DFT-PBEsol run on ZnScInSSe3 (P1) finished: calculated band gap = 1.84 eV
LDA (VWN) run on BeLi2Cl4 (I-42m) finished: calculated band gap = 5.82 eV